PBEsol run on W [Im-3m], ordered alloy with Hf substituting for 1 of 16 W atoms, neutral W15Hf supercell, space group Pm-3m, uniaxial tension along [100], transverse stresses relaxed (remark: not checked against measurements; earlier instabilities weren't tested; too small to tell from the k-mesh's error) finished: Δσ_ideal/σ_ideal(pure host) = -1.7 %
PBEsol run on TiN [Fm-3m], ordered alloy with B on 1 of 8 N sites, neutral Ti8N7B cell of symmetry Fm-3m, in tension along [100], other stresses relaxed (remark: not checked against measurements; earlier instabilities weren't tested; the pure host has one before its peak; too small to tell from the k-mesh's error) finished: Δσ_ideal/σ_ideal(pure host) = -1.3 %